Simulation summary

Task: estimate the HSE06 hybrid DFT result for the Ge3SSeTe (0 1 0) surface [Cm] (5.9 Å thick film).
Answer: CBM depth below vacuum 4.07 eV

Task: estimate the r2SCAN meta-GGA result for ZrCuGe [P4/nmm].
Answer: DOS within ~0.4 eV of EF 0.372 states/eV per atom

Task: estimate the BEEF-vdW result for GdBiO4 [P21/c] (remark: doubtful: it includes the strain energy of another functional's geometry).
Answer: ΔHf -2.03 eV/atom

Q: What does DFT (PBEsol) give for Zr2PtAu3 [P4mm]?
A: The DOS within ~0.4 eV of EF is 0.401 states/eV per atom.

Task: estimate the DFT (PBEsol) result for LaY4Ag [P4/mmm] (remark: without LO-TO splitting).
Answer: ω_max(Γ) 131 cm-1

Task: estimate the r2SCAN meta-GGA result for Sr2Ir4InGe3 [C222].
Answer: lattice parameter a 6.069 Å, b 6.076 Å and lattice constant c 10.57 Å

Q: What does DFT (PBEsol) give for the V_O^{0} defect (site 4 of 6) in RbMnO2 [P-1] (24-atom simulation cell) (remark: not the ground state; doubtful: a missing or small moment may come from starting with too little spin, or none)?
A: The total magnetization of the cell is 24 μB and the maximum spin magnetic moment on a single atom is 3.324 μB.

Task: estimate the r²SCAN+rVV10 result for the V_Ge^{0} defect (site 3 of 3) in Si6CGe5 [P1] (36-atom supercell, referenced to the pure elements).
Answer: formation enthalpy 2.58 eV

Q: What does DFT (PBEsol) give for ScHfIrCu [F-43m]?
A: The stiffness matrix element C44 is 69.72 GPa, the Poisson's ratio (Voigt–Reuss–Hill average) is 0.355, the longitudinal sound speed in the polycrystalline material is 4.368 km/s, the transverse acoustic velocity vT in polycrystalline form is 2.071 km/s and the Debye temperature ΘD from the average sound velocity is 271.9 K.

Task: estimate the r2SCAN meta-GGA result for the Na_Nb defect (site 1 of 3) in BaNb7O9 [P4/mmm] (1 out of 14).
Answer: energy of substitution 0.94 eV

Q: What does SevenNet-l3i5 (machine-learned potential) give for a neutral S vacancy (site 1 of 2) in Y8GeP3S4 [R-3m] (32-atom cell, from the pure elements)?
A: The formation enthalpy is 4.35 eV.

Q: What does HSE12 give for a sheet of RhPoBr [C2/m] (3 layers)?
A: The ionization energy is 5.66 eV.